[r2SCAN+rVV10] short-circuited capacitor of tetragonal P42/nmc Hf0.5Zr0.5O2(100) with Ti-terminated TiN(111) electrodes, 8 cation planes thick, ordered alloy, clamped to the polar phase's lattice, pseudocubic indices, fourfold axis in the plane along the polar phase's long axis, rock-salt TiN strained to fit the film, abrupt single-domain model, at the wider of its two interfaces (remark: not checked against measurements): areal number density of film Hf to electrode Ti contacts = 12.6 per nm², smallest interatomic separation between film-side Hf and electrode-side Ti = 2.89 Å, mean contact distance between the film's hafnium and the electrode's titanium atoms = 3.30 Å